{"compound": "CaNiO3", "space_group": "P63/mmc", "method": "r2SCAN+U shifted to the HSE06 gap", "refractive index at 589 nm (across c)": 2.58, "refractive index at 589 nm (along c)": 2.87}
{"compound": "LiTlNpS3", "space_group": "Cmcm", "method": "r2SCAN shifted to the HSE06 gap", "refractive index at 589 nm (along a)": 2.77, "refractive index at 589 nm (along b)": 2.47, "refractive index at 589 nm (along c)": 2.60}
{"compound": "YbBiO4", "space_group": "P2/c", "method": "r2SCAN shifted to the HSE06 gap", "refractive index at 589 nm (along c)": 2.70, "refractive index at 589 nm (along b)": 2.70, "refractive index at 589 nm (perpendicular to the bc plane)": 2.92}
{"compound": "Ca3MnO4", "space_group": "Pmmm", "method": "r2SCAN+U shifted to the HSE06 gap", "refractive index at 589 nm (along a)": 1.91, "refractive index at 589 nm (along b)": 1.92, "refractive index at 589 nm (along c)": 1.91}
{"compound": "Sr3Cu3(PO4)4", "space_group": "C2/c", "method": "r2SCAN shifted to the HSE06 gap", "refractive index at 589 nm (at 48° from a)": 1.68, "refractive index at 589 nm (along b)": 1.68, "refractive index at 589 nm (at 20° from c)": 1.73}
{"compound": "LiBePO4 (lithium beryllium phosphate)", "space_group": "R3", "method": "r2SCAN shifted to the HSE06 gap", "refractive index at 589 nm (across c)": 1.58, "refractive index at 589 nm (along c)": 1.59}
{"compound": "Rb2NbSe2S", "space_group": "C2/m", "method": "r2SCAN+rVV10 shifted to the HSE06 gap", "refractive index at 589 nm (along b)": 2.14, "refractive index at 589 nm (at 4° from a)": 2.39, "refractive index at 589 nm (nearly perpendicular to the ab plane)": 2.49}
{"compound": "ErPuI6", "space_group": "R-3", "method": "r2SCAN+rVV10 shifted to the HSE06 gap", "refractive index at 589 nm (across c)": 2.15, "refractive index at 589 nm (along c)": 2.17}
{"compound": "Ba3SnS5", "space_group": "I4/mcm", "method": "r2SCAN+rVV10 shifted to the HSE06 gap", "refractive index at 589 nm (across c)": 2.38, "refractive index at 589 nm (along c)": 2.42}
{"compound": "SrMg2H6", "space_group": "P4/mmm", "method": "r2SCAN shifted to the HSE06 gap", "refractive index at 589 nm (across c)": 1.88, "refractive index at 589 nm (along c)": 1.84}
{"compound": "LaAlO3 (lanthanum aluminum oxide)", "space_group": "P-1", "method": "r2SCAN shifted to the HSE06 gap", "refractive index at 589 nm (at 48° from c)": 1.78, "refractive index at 589 nm (at 40° from a)": 1.79, "refractive index at 589 nm (at 8° from b)": 1.81}
{"compound": "C6H4Cl2N2O", "space_group": "C2/c", "method": "r2SCAN+rVV10 shifted to the HSE06 gap", "refractive index at 589 nm (along b)": 1.63, "refractive index at 589 nm (at 44° from c)": 1.88, "refractive index at 589 nm (at 16° from a)": 2.20}
{"compound": "Ba2CuZnCr2F14", "space_group": "C2/c", "method": "r2SCAN+U shifted to the HSE06 gap", "refractive index at 589 nm (at 11° from a)": 1.55, "refractive index at 589 nm (along b)": 1.56, "refractive index at 589 nm (at 12° from c)": 1.56}
{"compound": "SrRhF5", "space_group": "C2/c", "method": "r2SCAN shifted to the HSE06 gap", "refractive index at 589 nm (along b)": 1.56, "refractive index at 589 nm (perpendicular to the bc plane)": 1.58, "refractive index at 589 nm (along c)": 1.71}
{"compound": "KBa3IrO6", "space_group": "R-3c", "method": "r2SCAN shifted to the HSE06 gap", "refractive index at 589 nm (across c)": 1.81, "refractive index at 589 nm (along c)": 1.66}
{"compound": "InAlSnF6", "space_group": "Cm", "method": "r2SCAN+rVV10 shifted to the HSE06 gap", "refractive index at 589 nm (at 19° from c)": 1.81, "refractive index at 589 nm (at 6° from b)": 1.81, "refractive index at 589 nm (at 18° from a)": 1.87}
{"compound": "Hf2ON2", "space_group": "P1", "method": "r2SCAN shifted to the HSE06 gap", "refractive index at 589 nm (at 4° from c)": 2.56, "refractive index at 589 nm (perpendicular to the bc plane)": 2.57, "refractive index at 589 nm (at 16° from b)": 2.58}
{"compound": "AgInSnSe4", "space_group": "I-4", "method": "r2SCAN+rVV10 shifted to the HSE06 gap", "refractive index at 589 nm (across c)": 3.15, "refractive index at 589 nm (along c)": 3.17}
{"compound": "LiAgO", "space_group": "I4/mmm", "method": "r2SCAN shifted to the HSE06 gap", "refractive index at 589 nm (across c)": 2.36, "refractive index at 589 nm (along c)": 2.23}
{"compound": "Ca8P5Cl", "space_group": "I-4", "method": "r2SCAN shifted to the HSE06 gap", "refractive index at 589 nm (across c)": 3.01, "refractive index at 589 nm (along c)": 3.08}
{"compound": "AgCmSe2", "space_group": "P-421m", "method": "r2SCAN+rVV10 shifted to the HSE06 gap", "refractive index at 589 nm (across c)": 3.21, "refractive index at 589 nm (along c)": 3.19}
{"compound": "BaPaPO2", "space_group": "P4mm", "method": "r2SCAN shifted to the HSE06 gap + SOC", "refractive index at 589 nm (across c)": 2.70, "refractive index at 589 nm (along c)": 3.49}
{"compound": "SrSn(PO4)2", "space_group": "C2/m", "method": "r2SCAN shifted to the HSE06 gap", "refractive index at 589 nm (along b)": 1.64, "refractive index at 589 nm (at 14° from a)": 1.65, "refractive index at 589 nm (at 10° from c)": 1.69}
{"compound": "MgNiCo3O8", "space_group": "R-3m", "method": "r2SCAN+U shifted to the HSE06 gap", "refractive index at 589 nm (across c)": 3.05, "refractive index at 589 nm (along c)": 2.57}
{"compound": "KAsO3 (potassium metaarsenate)", "space_group": "P-1", "method": "r2SCAN shifted to the HSE06 gap", "refractive index at 589 nm (at 38° from c)": 1.60, "refractive index at 589 nm (at 52° from c)": 1.60, "refractive index at 589 nm (at 38° from a)": 1.64}
{"compound": "Li4GdUO6", "space_group": "C2", "method": "r2SCAN+U shifted to the HSE06 gap", "refractive index at 589 nm (nearly perpendicular to the ab plane)": 1.89, "refractive index at 589 nm (along b)": 1.99, "refractive index at 589 nm (at 6° from a)": 2.00}
{"compound": "NaAs4O6Br", "space_group": "Pnma", "method": "r2SCAN+rVV10 shifted to the HSE06 gap", "refractive index at 589 nm (along a)": 1.95, "refractive index at 589 nm (along b)": 2.12, "refractive index at 589 nm (along c)": 2.06}
{"compound": "C19H9F6O3P", "space_group": "R-3c", "method": "r2SCAN+rVV10 shifted to the HSE06 gap", "refractive index at 589 nm (across c)": 2.27, "refractive index at 589 nm (along c)": 1.48}
{"compound": "RaErAgTe3", "space_group": "Cmcm", "method": "r2SCAN+rVV10 shifted to the HSE06 gap", "refractive index at 589 nm (along a)": 3.13, "refractive index at 589 nm (along b)": 3.09, "refractive index at 589 nm (along c)": 3.15}
{"compound": "In2CrNpO8", "space_group": "Cmmm", "method": "r2SCAN shifted to the HSE06 gap", "refractive index at 589 nm (along a)": 2.51, "refractive index at 589 nm (along b)": 2.10, "refractive index at 589 nm (along c)": 2.43}
{"compound": "C15H17NO3", "space_group": "P21", "method": "r2SCAN+rVV10 shifted to the HSE06 gap", "refractive index at 589 nm (nearly perpendicular to the ab plane)": 1.65, "refractive index at 589 nm (along b)": 1.68, "refractive index at 589 nm (at 9° from a)": 1.77}
{"compound": "Cs2TmLuO4", "space_group": "P-3m1", "method": "r2SCAN shifted to the HSE06 gap", "refractive index at 589 nm (across c)": 1.98, "refractive index at 589 nm (along c)": 1.94}